Calculated properties

GaN, defect pair of Zn replacing Ga and an interstitial Be atom (Zn_Ga–Be_i), charge +1, Cs symmetry, local vibrational mode: the 7th highest of 7, in a phonon gap by r2SCAN -> share of the mode's kinetic energy (on an N 1.75 Å from the defect's Be) 0.39, share of the mode's kinetic energy (on the defect's Be) 0.20, share of the mode's kinetic energy (on an N 1.65 Å from the defect's Be, the higher in share of 2 such) 0.13, share of the mode's kinetic energy (on an N 1.65 Å from the defect's Be, the lower in share of 2 such) 0.12, share of the mode's kinetic energy (on a Zn 2.23 Å from the defect's Be) 0.04